DFT results

The (001) surface plane of O4 V1 Zr1 (I4_1/a) (terminated by 2 O over ZrV) was studied in r2SCAN+U, where its out-of-plane displacement of outer oxygen atoms (positive away from the slab centre) equals 0.02 Å.
The (001) surface plane of ordered BaTe0.2Se0.8 (Immm) (terminated by half a layer of BaTe over Se) was studied in r2SCAN+rVV10, where its out-of-plane displacement of outer barium atoms (positive away from the slab centre) equals -0.26 Å and its out-of-plane displacement of outer tellurium atoms (positive away from the slab centre) equals 0.06 Å.
Within DFT-r2SCAN, the (0001) surface plane of Ga3 Sc5 (P6_3/mcm) (terminated by half a layer of Sc over Sc3Ga3) is found to have an out-of-plane displacement of outer scandium atoms (positive away from the slab centre) of -0.08 Å.
Within DFT-r2SCAN, the (10-10) surface plane of Ba1 O8 V2 Zn2 (P-3) (terminated by half a layer of Ba over O) is found to have an out-of-plane displacement of outer barium atoms (positive away from the slab centre) of -0.35 Å.
The (20-1) surface of Ru2Si (C2/m) (ending in RuSi over Ru) was studied in DFT-r2SCAN, where its out-of-plane displacement of outer silicon atoms (positive away from the slab centre) equals 0.07 Å and its out-of-plane displacement of outer ruthenium atoms (positive away from the slab centre) equals -0.10 Å.
Within DFT-r2SCAN, the (100) surface plane of inverse spinel CuGa2O4 (Imma) (terminated by half a layer of CuO2 over Ga2O2) is found to have an out-of-plane displacement of outer copper atoms (positive away from the slab centre) of -0.36 Å.
Within r2SCAN+rVV10, the (100) surface of PrSbTe (P4/nmm) (ending in half a plane of PrSbTe over PrSbTe) is found to have an out-of-plane displacement of outer praseodymium atoms (positive away from the slab centre) of -0.32 Å, an out-of-plane displacement of outer antimony atoms (positive away from the slab centre) of -0.19 Å and an out-of-plane displacement of outer tellurium atoms (positive away from the slab centre) of 0.14 Å.
Within DFT-r2SCAN, the (001) surface of UTeS (Pnma) (ending in Te over U) is found to have an out-of-plane displacement of outer tellurium atoms (positive away from the slab centre) of -0.25 Å.
Within DFT-r2SCAN, the (001) surface of beta-SrSi2 (I41/amd) (ending in Si over Sr) is found to have an out-of-plane displacement of outer silicon atoms (positive away from the slab centre) of -0.02 Å.
Within r2SCAN+rVV10, the (101) surface plane of Ba2 Bi1 (I4/mmm) (terminated by half a layer of Ba over Ba and Bi) is found to have an out-of-plane displacement of outer barium atoms (positive away from the slab centre) of 0.38 Å.
The (101) surface plane of Ag4 Sc1 (I4/m) (terminated by Ag over Ag and Sc) was studied in DFT-r2SCAN, where its out-of-plane displacement of outer silver atoms (positive away from the slab centre) equals -0.10 Å.
Within DFT-r2SCAN, the (100) surface plane of C4 Nb5 Ti1 (C2/m) (terminated by Nb2C over TiNbC2) is found to have an out-of-plane displacement of outer niobium atoms (positive away from the slab centre) of -0.10 Å and an out-of-plane displacement of outer carbon atoms (positive away from the slab centre) of 0.07 Å.
The (0001) surface plane of Ba6 In5 N1 (R-3c) (terminated by half a layer of In over 3 Ba) was studied in DFT-r2SCAN, where its out-of-plane displacement of outer indium atoms (positive away from the slab centre) equals -0.15 Å.
The (100) surface plane of Co2 In1 Np2 (P4/mbm) (terminated by Np over Co) was studied in DFT-r2SCAN, where its out-of-plane displacement of outer neptunium atoms (positive away from the slab centre) equals 0.06 Å.
The (20-1) surface plane of Cr1 Rh2 Te4 (C2/m) (terminated by Te over Rh) was studied in DFT-r2SCAN, where its out-of-plane displacement of outer tellurium atoms (positive away from the slab centre) equals -0.02 Å.
Within DFT-r2SCAN, the (010) surface plane of Ag1 Mg8 Zn2 (C2/m) (terminated by Ag1 Mg8 Zn2 over Ag1 Mg8 Zn2) is found to have an out-of-plane displacement of outer silver atoms (positive away from the slab centre) of -0.29 Å and an out-of-plane displacement of outer zinc atoms (positive away from the slab centre) of -0.03 Å.
The (100) surface plane of As2 Sc5 Se1 (Pnma) (terminated by half a layer of Sc over Se, 2 Sc, 2 As, Sc, Sc, Sc, Sc, 2 As, 2 Sc, Se, 2 Sc and Se) was studied in DFT-r2SCAN, where its out-of-plane displacement of outer scandium atoms (positive away from the slab centre) equals -0.18 Å.
The (0001) surface of NiNb3S6 (P6322) (ending in half a plane of Ni over 3 S) was studied in DFT-r2SCAN, where its out-of-plane displacement of outer nickel atoms (positive away from the slab centre) equals -0.46 Å.
The (110) surface of La5Ru2Sn (I4/mcm) (ending in half a plane of La4Ru2 over Ru) was studied in DFT-r2SCAN, where its out-of-plane displacement of outer ruthenium atoms (positive away from the slab centre) equals -0.20 Å and its out-of-plane displacement of outer lanthanum atoms (positive away from the slab centre) equals -0.16 Å.
Within r2SCAN+rVV10, the (010) surface plane of Pb6 Se5 (C2/m) (terminated by half a layer of Pb2Se over 2 Pb) is found to have an out-of-plane displacement of outer lead atoms (positive away from the slab centre) of -0.19 Å and an out-of-plane displacement of outer selenium atoms (positive away from the slab centre) of 0.09 Å.
The (102) surface of BaCuSF (P4/nmm) (ending in CuF over Ba) was studied in DFT-r2SCAN, where its out-of-plane displacement of outer copper atoms (positive away from the slab centre) equals -0.53 Å and its out-of-plane displacement of outer fluorine atoms (positive away from the slab centre) equals 0.14 Å.
Within DFT-r2SCAN, the (101) surface plane of Cr2 Ga1 V3 (P4/mmm) (terminated by 0.5 Cr (out of VCr) over VCr0.5 (out of VCr) and VGa) is found to have an out-of-plane displacement of outer chromium atoms (positive away from the slab centre) of -0.12 Å.
The (01-12) surface plane of Chevrel-phase YMo6Se8 (terminated by Se over half a layer of Se and Mo) was studied in DFT-r2SCAN, where its out-of-plane displacement of outer selenium atoms (positive away from the slab centre) equals 0.14 Å.
Within DFT-r2SCAN, the (100) surface plane of Cr1 O4 Rb2 (Pnma) (terminated by Rb over 2 O, O, Cr and O) is found to have an out-of-plane displacement of outer rubidium atoms (positive away from the slab centre) of 0.14 Å.